With PET-OMat-S (machine-learned potential), we obtain for Li<sub>2</sub>Pt in #191 a polycrystalline shear modulus in the Voigt-Reuss-Hill approximation of 30.71 GPa, an E<sub>VRH</sub> of 80.04 GPa, an elastic stiffness c11 of 99.42 GPa, an elastic stiffness c12 of 34.86 GPa, an elastic stiffness c13 of 38.38 GPa and an elastic stiffness c33 of 227.8 GPa. Calculations on PtPdCo<sub>2</sub>Ge<sub>4</sub> in #6 with PBE yield a ΔE<sub>f</sub> of -0.3 eV per atom.